Simulation summary

Within HSE06-D3(BJ)//r2SCAN+rVV10 with a CCSD(T) cluster correction, the reaction N-SiH2(NH2)* + NH3 → N-SiH(NH2)2* + H2 (co-reactant's ligand exchange; following N-H* + SiH2(NEt2)2 → N-SiH2(NEt2)* + HNEt2 and then N-SiH2(NEt2)* + NH3 → N-SiH2(NH2)* + HNEt2; the grafted Si is bonded to one NH of the surface) on (0001) surface of β-Si3N4 covered with NH2 (6.0 nm⁻²) and NH (6.0 nm⁻²) (1.50 nm² cell) (remark: not checked against measurements) is found to have a reactant Ead (negative for exothermic adsorption) of -0.39 eV, a reaction energy from separated reactants to separated products of -0.50 eV, an energy change on going from infinitely separated reactants to surface-bound products, before any desorb of -0.56 eV and an E_des of the gas-phase product of 0.07 eV. Within RPBE//r2SCAN+rVV10, the reaction Zn(C2H5)2(g) → ZnC2H5* + C2H5* (dissociative adsorption; ZnC2H5 goes to the As atom and C2H5 to the Ga atom) at two bonded surface atoms (bare Ga and bare As) on clean (111)A surface of GaAs with 2×2 reconstruction (1.66 nm² cell) (remark: not checked against measurements) is found to have a pre-reaction adsorption energy, negative when bound of 0.35 eV and a ΔE_rxn from the separated reactants to the product of -0.55 eV. Within RPBE//r2SCAN+rVV10, the etch step (*Ge)SiI3 + I(g) → *Ge• + SiI4(g) (I• breaking the last Si-Ge back bond, from the Si side) on mono-H-terminated Ge(111), one H per top-layer Ge (1.25 nm² cell) (remark: not checked against measurements; without the halogen atom's spin-orbit coupling) is found to have a binding energy of the reactant on the surface before reaction (negative if bound) of -0.19 eV and a reaction energy from the separated reactants to the separated products, at the best site found of -1.17 eV. Within HSE06-D3(BJ)//r2SCAN+rVV10, the ligand transfer F* + Htfac → tfac* + HF (tfac = trifluoroacetylacetonate), which hands tfac to a top Si atom (originally bonded to 3 O and 1 F) on (101) surface of α-cristobalite SiO2 with 4.9 F/nm² (1.63 nm² cell) (remark: not checked against measurements) is found to have a binding energy of the reactant on the surface before reaction (negative if bound) of -0.50 eV, an E(adsorbed products) − E(separated reactants) of 0.77 eV and a ΔE (separated reactants → separated products, most stable surface structure found) of 0.61 eV. Within ωB97M-V//r2SCAN+rVV10, the ligand transfer F* + AlCl(CH3)2 → CH3* + AlFCl(CH3), which hands CH3 to a top Al atom (originally bonded to 3 O and 3 F; already with 1 CH3 in place of as many F) on fluorinated alpha-Al2O3(0001), 15.3 F/nm² (1.37 nm² cell) (remark: not checked against measurements) is found to have a binding energy of the reactant on the surface before reaction (negative if bound) of -0.49 eV and a ΔE (separated reactants → separated products, most stable surface structure found) of 1.23 eV. Within rev-vdW-DF2//r2SCAN+rVV10, the reaction Sn(NMe2)4 → Sn(NMe2)3* + NMe2* (dissociative adsorption) on Si(100)-p(2×2), bare, with buckled dimers (1.18 nm² cell) (remark: not checked against measurements) is found to have a reactant Ead (negative for exothermic adsorption) of -1.69 eV, a ΔE_rxn (separated reactants → product) of -4.92 eV and a ΔE_rxn relative to the separated reactants, best site found of -5.29 eV.